Task: estimate the r2SCAN meta-GGA result for a (1 1 0) slab of Sc3Cu2 (space group No. 123) (9.1-Å-thick slab).
Answer: workfunction 3.40 eV

Task: estimate the HSE06 hybrid DFT result for a (11-20) slab of Hf4InC2As (space group No. 187) (5.0-Å-thick slab).
Answer: workfunction 3.74 eV

Task: estimate the r2SCAN+SOC result for a (0001) slab of Y2Pt6Si (space group No. 166) (17.3-Å-thick slab).
Answer: workfunction 4.83 eV

Q: What does DFT (PBEsol) give for the (100) surface of Ti2RuCoSi2 (space group Pmn21) (7.6 Å film)?
A: The workfunction is 4.50 eV.

Q: What does DFT (PBEsol) give for a (1 1 0) slab of MnCoPtGa (space group No. 216) (8.4-Å-thick slab)?
A: The workfunction is 4.82 eV.

Q: What does DFT (PBEsol) give for a (1 0 1) slab of PtPd2Al (space group No. 140) (11.1-Å-thick slab)?
A: The workfunction is 5.05 eV.

Q: What does DFT-LDA give for the (10-10) surface of Hf3RhCo2Al3 (space group P-62m) (11.9 Å film)?
A: The workfunction is 4.21 eV.

Q: What does r2SCAN+rVV10 give for a (1 0 0) slab of Ti3Al (space group No. 59) (9.2-Å-thick slab)?
A: The workfunction is 4.52 eV.

Task: estimate the DFT (PBEsol) result for a (1 0 1) slab of RhPt2Zn3 (space group No. 123) (11.4-Å-thick slab).
Answer: workfunction 4.67 eV

Task: estimate the r2SCAN meta-GGA result for a substitutional Pb impurity at the Sb site (Pb_Sb) in a sheet of Sb2Te3 (5.56% Pb-doped).
Answer: workfunction 5.17 eV

Q: What does HSE06 hybrid DFT give for a (1 0 0) slab of Mg2LaSnGe (space group No. 107) (11.0-Å-thick slab)?
A: The workfunction is 3.71 eV.

Task: estimate the HSE06 hybrid DFT result for a (11-20) slab of CoPtNi3 (space group No. 160) (3.9-Å-thick slab).
Answer: workfunction 4.46 eV

Task: estimate the r2SCAN+SOC result for a (1 0 0) slab of Nb2PdSi2 (space group No. 127) (12.8-Å-thick slab).
Answer: workfunction 3.76 eV

Q: What does HSE06 hybrid DFT give for a film, in (101) orientation, of GdCo2B2 (approx. thickness 10 Å, Ir instead of the outermost Co)?
A: The workfunction is 5.19 eV.

Task: estimate the DFT (PBEsol) result for a (1 0 0) slab of MoIr8 (space group No. 139) (4.1-Å-thick slab).
Answer: workfunction 5.00 eV

Q: What does HSE06+D3(BJ) give for a sheet of MoReS3Te (space group Pmn21) (2 layers) (remark: doubtful)?
A: The workfunction is 4.39 eV.